First-principles data

Crystal; Space group; Theory; Calculated band gap Eg [eV]; measured
AlNi; No. 166; DFT (LDA); 0.00; AlNi (CsCl structure, Pm-3m): band gap = 0 eV (metallic, no gap)